DFT results

Task: estimate the r²SCAN result for Ga$_3$AlSc$_6$N$_{10}$ (space group Amm2).
Answer: average distance between Al and its 6 nearest neighbours 2.158 Å

Task: estimate the GGA-PBEsol result for CdZnAl2Ga2O8 (space group Imm2).
Answer: average distance between Al and its 6 nearest neighbours 1.937 Å

Task: estimate the r²SCAN result for Ti3Al2N5 (space group C2/m).
Answer: average distance between Al and its 6 nearest neighbours 2.033 Å

Q: What does GGA-PBE give for InAlScYN$_4$ (space group Pmm2)?
A: The average distance between Al and its 6 nearest neighbours is 2.279 Å.

Q: What does r²SCAN give for InAlSc$_4$N$_6$ (space group C2/m)?
A: The average distance between Al and its 6 nearest neighbours is 2.144 Å and the average distance between In and its 6 nearest neighbours is 2.308 Å.

Q: What does GGA-PBEsol give for InAl$_2$Sc$_3$N$_6$ (space group Pmm2)?
A: The average distance between Al and its 6 nearest neighbours is 2.133 Å.

Task: estimate the GGA-PBEsol result for YAl2InN4 (space group Pmmm).
Answer: average distance between Al and its 6 nearest neighbours 2.244 Å

Task: estimate the GGA-PBEsol result for YSc4Al2N7 (space group Cm).
Answer: average distance between Al and its 6 nearest neighbours 2.153 Å